First-principles data

Q: What does DFT-PBEsol give for Sc₆S₂OSe₆ (space group Imm2)?
A: The formation energy is -1.59 eV per atom.

Q: What does TPSS give for Ti₂SiGeO₈ (space group I4̄m2)?
A: The formation energy is -2.51 eV per atom.

Q: What does PET-OMat-S (machine-learned potential) give for Mn₁₃Co₂ (space group C2/m)?
A: The formation energy is -0.02 eV per atom.

Task: estimate the DFT-r2SCAN result for VMo₅ZrN₇ (space group R3m) (remark: doubtful).
Answer: formation energy -0.54 eV per atom

Task: estimate the PET-OMat-S (machine-learned potential) result for Zr₂CrHf₂Mn (space group Cmcm).
Answer: formation energy 0.06 eV per atom

Q: What does r2SCAN+D3(BJ) give for ordered GaP₀.₇₅As₀.₂₅ (space group R3m) (remark: doubtful: it includes the strain energy of another functional's geometry)?
A: The formation energy is -0.50 eV per atom.

Task: estimate the r2SCAN+rVV10 result for Au9CuAg2 (space group Cmmm) (remark: doubtful: it includes the strain energy of another functional's geometry).
Answer: formation energy -0.02 eV per atom

Q: What does MACE-MPA-0 (machine-learned potential) give for MnCoZn₄ (space group Immm)?
A: The formation energy is 0.00 eV per atom.

Task: estimate the DFT-PBEsol result for Nb5Ag3 (space group Cmm2).
Answer: formation energy 0.09 eV per atom

Task: estimate the DFT-HSE06 result for MgLa₃Fe (space group Pm3̄m).
Answer: formation energy 0.26 eV per atom

Q: What does rVV10 give for C₁₆H₁₂O₂S₉ (space group P1̄)?
A: The formation energy is -0.08 eV per atom.

Q: What does MS2 give for TiSn2S6 (space group P-31m) (remark: doubtful: it includes the strain energy of another functional's geometry)?
A: The formation energy is -0.76 eV per atom.

Task: estimate the DFT (LDA) result for ordered GeSe₀.₅S₁.₅ (space group Pmc2₁).
Answer: formation energy -0.14 eV per atom

Q: What does DFT-PBEsol give for ZnCoCr₃AlSe₈ (space group R3m) (remark: not the ground state)?
A: The formation energy is -0.49 eV per atom.

Q: What does DFT-PBEsol give for La2AuZnSi2 (space group P-6m2)?
A: The formation energy is -0.76 eV per atom.

Q: What does DFT-r2SCAN give for C16H28CuN2O2 (space group C2/c) (remark: doubtful: it includes the strain energy of another functional's geometry)?
A: The formation energy is -0.22 eV per atom.